First-principles data

We ran PBE on tetragonal AgCu$_{11}$Al$_4$ in P$\bar{4}$m2 (+0.5% biaxial strain in the (001) plane) and found that its out-of-plane strain normal to (001) is -0.613 %.

When tetragonal HfZr$_3$N$_4$ in P4/mmm (-2.4% biaxial strain in the (001) plane) is calculated with PBE, the out-of-plane strain normal to (001) is 1.151 %.

We ran PBE on tetragonal MnFePt$_3$Ni$_3$ in P$\bar{4}$m2 (+3% biaxial strain in the (001) plane) and found that its out-of-plane strain normal to (001) is -3.347 %.

We ran LDA on tetragonal Co$_3$Pt$_2$Ni$_3$ in P$\bar{4}$m2 (-0.8% biaxial strain in the (001) plane) and found that its out-of-plane strain normal to (001) is 0.917 %.

We ran PBEsol on YCu4Al8 in I4/mmm (+3% biaxial strain in the (001) plane) and found that its out-of-plane strain normal to (001) is -1.433 %.

We ran PBE on tetragonal In$_2$AlSbAs$_2$ in I$\bar{4}$m2 (-3% biaxial strain in the (001) plane) and found that its out-of-plane strain normal to (001) is 3.108 %.

When tetragonal CdFeTe$_2$ in P$\bar{4}$m2 (+2% biaxial strain in the (001) plane) is calculated with PBE, the out-of-plane strain normal to (001) is -2.725 %.

When Pb2ZrSnO6 in I4mm (+0.5% biaxial strain in the (001) plane) is calculated with PBE, the out-of-plane strain normal to (001) is -0.410 %.

We ran r2SCAN on tetragonal CoAl$_3$ in P4/mmm (+1.6% biaxial strain in the (001) plane) and found that its out-of-plane strain normal to (001) is -1.651 %.

When Sn5Cu3O8 in P4mm (-2.25% biaxial strain in the (001) plane) is calculated with rev-vdW-DF2, the out-of-plane strain normal to (001) is 2.283 %.

When tetragonal Co$_3$Cu$_3$Cd$_2$N$_2$ in P$\bar{4}$m2 (+2.4% biaxial strain in the (001) plane) is calculated with PBE, the out-of-plane strain normal to (001) is -2.201 %.

When Cu2FeSnSe4 in I-42m (+1% biaxial strain in the (001) plane) is calculated with PBEsol, the out-of-plane strain normal to (001) is -1.367 %.

When tetragonal HfO$_2$ in P4$_2$/nmc (+1.5% biaxial strain in the (001) plane) is calculated with PBE, the out-of-plane strain normal to (001) is -0.544 %.

We ran PBE on tetragonal HfZrGe$_2$O$_8$ in I$\bar{4}$ (-1.5% biaxial strain in the (001) plane) and found that its out-of-plane strain normal to (001) is 1.367 %.

When tetrataenite (NiFe) (-1.2% biaxial strain in the (001) plane) is calculated with PBEsol, the out-of-plane strain normal to (001) is 1.181 %.

When tetragonal MoGe$_2$ (-1% biaxial strain in the (001) plane) is calculated with PBEsol, the out-of-plane strain normal to (001) is 0.505 %.

We ran r2SCAN on BaTiO3 in I4/m (+2% biaxial strain in the (001) plane) and found that its out-of-plane strain normal to (001) is -1.410 %.

We ran PBEsol on tetragonal TaSF$_2$ in P4/mmm (+1% biaxial strain in the (001) plane) and found that its out-of-plane strain normal to (001) is -0.117 %.

When tetragonal InHF$_2$ in P4/mmm (+1.5% biaxial strain in the (001) plane) is calculated with PBE, the out-of-plane strain normal to (001) is -0.305 %.

We ran PBEsol on β-Fe2PO5 in I41/amd (+2% biaxial strain in the (001) plane) and found that its out-of-plane strain normal to (001) is -2.308 %.

We ran PBEsol on tetragonal Sc$_3$In$_2$N$_5$ in I4/mmm (+1% biaxial strain in the (001) plane) and found that its out-of-plane strain normal to (001) is -0.746 %.

We ran PBE on tetragonal HoCoCd$_2$Ga$_3$ in P$\bar{4}$m2 (-1.5% biaxial strain in the (001) plane) and found that its out-of-plane strain normal to (001) is 1.579 %.

We ran PBEsol on tetragonal Mn$_5$CdSe in P4/mmm (-1.6% biaxial strain in the (001) plane) and found that its out-of-plane strain normal to (001) is 1.788 %.

When tetragonal Fe$_2$Pt$_3$Pd$_3$ in P4mm (+0.8% biaxial strain in the (001) plane) is calculated with PBEsol, the out-of-plane strain normal to (001) is -0.987 %.

We ran PBE on SrCu2O2 in I41/amd (+1% biaxial strain in the (001) plane) and found that its out-of-plane strain normal to (001) is -0.704 %.

When tetragonal Ga$_3$AlAs$_4$ in P$\bar{4}$m2 (+2% biaxial strain in the (001) plane) is calculated with PBEsol, the out-of-plane strain normal to (001) is -1.955 %.

When SiGe3 in P-4m2 (+3.6% biaxial strain in the (001) plane) is calculated with PBEsol, the out-of-plane strain normal to (001) is -3.028 %.

We ran PBE on tetragonal NiCuAl$_2$ in P4/mmm (+1% biaxial strain in the (001) plane) and found that its out-of-plane strain normal to (001) is -1.322 %.

When beta-Sn in I4$_1$/amd (+1% biaxial strain in the (001) plane) is calculated with PBEsol, the out-of-plane strain normal to (001) is -0.661 %.

We ran PBEsol on tetragonal Hf$_2$Ti$_2$VN$_5$ in I4/mmm (+2% biaxial strain in the (001) plane) and found that its out-of-plane strain normal to (001) is -0.779 %.

When OsAl2 in I4/mmm (+1.6% biaxial strain in the (001) plane) is calculated with PBE, the out-of-plane strain normal to (001) is -1.004 %.

When paramelaconite (Cu$_4$O$_3$) (-3% biaxial strain in the (001) plane) is calculated with PBE, the out-of-plane strain normal to (001) is 3.114 %.